First-principles data

We ran HSE on the PtNiSb4 (110) surface (space group P2/m) (9.5 Å film) and found that its near-Fermi-level density of states (DOS, window half-width ≈ 0.2 eV) is 0.220 states/eV per atom.

We ran MS0 on the LaRh2B2N (100) surface (space group I4/mmm) (5.8 Å film) and found that its near-Fermi-level density of states (DOS, window half-width ≈ 0.2 eV) is 0.332 states/eV per atom.

When TiNbCo2Cu (space group Pmc21) is calculated with LDA, the V/N is 12.8 Å3/atom.

We ran r²SCAN on Ni substituting for Co in Ti3CoZn2 (space group P4/mmm) (1 in 4) (remark: doubtful: the cells may be in different spin or electronic states, so their differences needn't come from the stated change) and found that its substitution energy is -1.40 eV.

We ran HSE on a neutral titanium-site vacancy (V_Ti) (site 3 of 4) in ZrTi4NbN6 (space group P3m1) (48-atom cell) (remark: doubtful: the cells may differ in a second way, such as a distortion that only some of them made, so their differences needn't come from the stated change) and found that its near-Fermi-level density of states (DOS, window half-width ≈ 0.4 eV) is 0.290 states/eV per atom.

We ran rVV10 on a free-standing 2D crystal of TaCoTe2 (space group P2_1/c) (2 layers) and found that its near-Fermi-level density of states (DOS, window half-width ≈ 0.2 eV) is 0.639 states/eV per atom.

When a neutral Sn vacancy in PbSn2SSe2 (space group I4/mmm) (30-atom cell, from the pure elements) is calculated with LAK (remark: doubtful: it includes the strain energy of another functional's geometry), the formation energy E_f is -0.21 eV.

When the Be2ZnTe3 (010) surface (space group Cc) (6.1 Å film) is calculated with LDA, the ionization potential is 5.66 eV.

We ran HSEsol on the Cr3Mn4 (001) surface (space group I4/mmm) (9.7 Å film) and found that its near-Fermi-level density of states (DOS, window half-width ≈ 0.2 eV) is 0.575 states/eV per atom.

When Sc4GaAlN2 (space group P-6m2) is calculated with PET-OMAD-S (machine-learned potential), the lowest Γ-point phonon frequency excluding acoustic modes (imaginary reported as negative) is 78.67 cm-1.

We ran LDA on the TiIrO4 (100) surface (space group Pmn2_1) (9.2 Å film) and found that its vacuum work function is 5.44 eV.

When a neutral arsenic-on-indium antisite defect (As_In) (site 2 of 3) in In6N5As (space group P31m) (36-atom cell, from the pure elements) is calculated with PET-OMat-S (machine-learned potential), the formation energy E_f is 1.42 eV.

When a neutral gallium-on-ruthenium antisite defect (Ga_Ru) in RuPtGa2 (space group P4/mmm) (32-atom cell) is calculated with r²SCAN, the average displacement of first-nearest-neighbor atoms away from the defect site is 0.029 angstrom and the max. displacement of host atoms is 0.075 angstrom.

When copper substituting for palladium (Cu_Pd) in Ca5Pd2Ge (space group Fmmm) (1 in 8) is calculated with r²SCAN+rVV10, the near-Fermi-level density of states (DOS, window half-width ≈ 0.4 eV) is 0.511 states/eV per atom.

We ran GGA-PBEsol on a neutral palladium-site vacancy (V_Pd) (site 4 of 4) in Pd9AuSn2 (space group P4/mmm) (24-atom cell, from the pure elements) and found that its formation energy E_f is 1.12 eV.

We ran BEEF-vdW on CSi2Ge (space group Pmn2_1) and found that its formation energy is 0.26 eV atom⁻¹.